Computed values

compound; space group; functional; D(EF) [per eV per atom]
TiFeIn5; P4/mmm, #123; r2SCAN meta-GGA; 0.49
YRuAl; Pnma; r2SCAN meta-GGA; 0.47
CaPd2In4; Pnma, #62; r2SCAN meta-GGA; 0.40
Y2MgRuC; P4/mmm, #123; r2SCAN meta-GGA; 0.31
Ni3Cr2V(PO4)6; R3, #146; r2SCAN+U; 0.24
RuNbO4; I41md; r2SCAN meta-GGA; 0.11
NiCuBi; P4/nmm, #129; r2SCAN meta-GGA; 0.59
Sc2HfIr3; Cmmm, #65; r2SCAN meta-GGA; 0.30
Co2Ni5Cu2; C2/m, #12; r2SCAN meta-GGA; 0.79
Sr3Ir2C; C2/c; r2SCAN meta-GGA; 0.49
ordered YCu2Ge1.5Si0.5; P-4m2, #115; r2SCAN meta-GGA; 0.33
Hf5TiC5; C2/m, #12; r2SCAN meta-GGA; 0.29
Rb3SrCe2O6; C2/m; r2SCAN+U; 0.73
BaSr3Pt; Pmn21, #31; r2SCAN+rVV10; 0.57
Y2NiZn2; C2/m, #12; r2SCAN meta-GGA; 0.70
ordered Ba0.5Ca0.5Pd2; F-43m, #216; r2SCAN meta-GGA; 0.31
Mg3IrCu2In3; P-62m, #189; r2SCAN meta-GGA; 0.31
TaRh3Ga2; P4/mmm, #123; r2SCAN meta-GGA; 0.31
Ti4Mn; I4/m, #87; r2SCAN meta-GGA; 1.07
FrKPo4; P4/mmm, #123; r2SCAN+rVV10; 0.32
Sr2AlO4; I4/mmm; r2SCAN meta-GGA; 0.32
Co4Ni8Cu; C2/m; r2SCAN meta-GGA; 0.89
Hf4AlC2S; P-6m2, #187; r2SCAN meta-GGA; 0.19
Co2PtSb6; P-31m, #162; r2SCAN meta-GGA; 0.48
La3N2Se; P-3m1, #164; r2SCAN meta-GGA; 0.23
La2Y3Mg; P-1, #2; r2SCAN meta-GGA; 1.13
Ba8RhPd2Ag; P2/m, #10; r2SCAN meta-GGA; 0.33
ScHCl; R-3m, #166; r2SCAN+rVV10; 0.20
Cr2CoPt8; C2/m, #12; r2SCAN meta-GGA; 0.91
Sr2Sc2Bi2P; I4/mmm, #139; r2SCAN+rVV10; 0.70
TaNb4V; P-3m1, #164; r2SCAN meta-GGA; 1.02
Mg5RhAg; P4/mmm, #123; r2SCAN meta-GGA; 0.36